Formula & Case & Method & Remark & Result \\
\hline
hydrogen-terminated silicon (100)-(2×1) with one hydrogen atom at each end of every dimer & band of the bend of SiH bonded to three Si (6 modes per cell) at the reacting site after the step Si-H* + Mo(NtBu)2(NMe2)2 → Si-Mo(NtBu)2(NMe2)* + HNMe2, cell covering 1.2 square nanometres & DFT-PBEsol & not checked against measurements; the product may have lower forms; rough, from few k-points & infrared intensity per cell, sum of the two in-plane polarizations 1700 km/mol \\
hydroxylated α-cristobalite SiO₂(101) (single silanols, 4.9 OH/nm²) & band of the Si-O stretch of O bonded to Hf and Si (mixed with the Si-O stretch of OH bonded to Si; one mode per cell) at the reacting site after the step O-Hf(OMe)3* → O-HfH(OMe)2* + H2C=O (earlier: Hf(OMe)4 monomer binds at O-H and loses OMe as MeOH), cell covering 1.6 square nanometres & r2SCAN+rVV10 & not checked against measurements; the product may have lower forms & out-of-plane IR intensity per cell 160 km/mol \\
amorphous InGaZnO4 with 6.9 OH per nm² & band of the Ga-O stretch of O bonded to Ga and Si (mixed with the Si-O stretch of O bonded to Ga and Si; one mode per cell) at the reacting site before the step O-H* + O-SiH3* → (O)2SiH2* + H2 (earlier: SiH3(NiPr2) binds at O-H and loses NiPr2 as HNiPr2), 1.2 nm² cell & rev-vdW-DF2 & not checked against measurements; one small patch, and a learned potential made the glass & out-of-plane IR intensity per cell 2.4 km/mol \\
α-Al₂O₃(0001) (hydroxylated, bridging OH: 15.3 nm⁻²) & band of the O-H stretch of hydrogen-bonded OH bonded to two Al (3 modes per cell) at the reacting site after the step O-H* + SiCl4 → O-SiCl3* + HCl, cell covering 1.4 square nanometres & rev-vdW-DF2 & not checked against measurements; the product may have lower forms & out-of-plane IR intensity per cell 280 km/mol \\
adsorbate-free Mo(110) & band of the S-C stretch of CH2 bonded to C and S (one mode per cell) at the reacting site after the step EtSH → SEt* + H* (EtSH dissociates at a bond to H), cell covering 1.1 square nanometres & rev-vdW-DF2 & not checked against measurements; the product may have lower forms & out-of-plane IR intensity per cell 0.5 km/mol \\
(2×2)-O/Ir(111), 0.25 ML in fcc hollow sites & band of the bend of CH bonded to two C and Ru (the 5th highest in wavenumber of 6 such; 2 modes per cell) at the reacting site after the step RuCp2 → Ru(C5H5)* + C5H5*, cell covering 1.0 square nanometres & rev-vdW-DF2 & not checked against measurements; the product may have lower forms & out-of-plane IR intensity per cell 0.7 km/mol \\
adsorbate-free Ru(0001) & band of the rock of CH3 bonded to C (mixed with the twist of CH2 bonded to C and Zn; wag of CH2 bonded to C and Zn; the 4th highest in wavenumber of 4 such; 2 modes per cell) at the reacting site after the step ZnEt2 → ZnEt* + Et*, cell covering 1.0 square nanometres & r2SCAN+rVV10 & not checked against measurements; the product may have lower forms & out-of-plane IR intensity per cell 0.6 km/mol \\
β-Si₃N₄(0001) (NH₂: 6.0 nm⁻², NH: 6.0 nm⁻²) & band of the symmetric N-H stretch of weakly hydrogen-bonded NH2 bonded to Hf and Si (2 modes per cell) at the reacting site after the step N-H* + N-HfCl3* → (N)2HfCl2* + HCl (earlier: HfCl4 binds at N-H and loses Cl as HCl), cell covering 1.5 square nanometres & r2SCAN+rVV10 & not checked against measurements; the product may have lower forms & out-of-plane IR intensity per cell 3.2 km/mol \\
hydroxylated (001)-oriented monoclinic HfO₂ surface with 7.6 × 10¹⁴ bridging OH/cm² & band of the Hf-Cl stretch of Cl bonded to two Hf (one mode per cell) at the reacting site after the step O-H* + HfCl4 → O-HfCl3* + HCl, cell covering 1.1 square nanometres & DFT-PBEsol & not checked against measurements; the product may have lower forms; less sure, as it couples to atoms that were held & out-of-plane IR intensity per cell 0.0 km/mol \\
bare MgO(100) & band of the symmetric C-H stretch of CH3 bonded to Mg and Si (one mode per cell) at the reacting site after the step SiMe3(NMe2) → SiMe3* + NMe2*, cell covering 1.4 square nanometres & HSE06-D3(BJ) & not checked against measurements; the product may have lower forms & out-of-plane IR intensity per cell 0.3 km/mol \\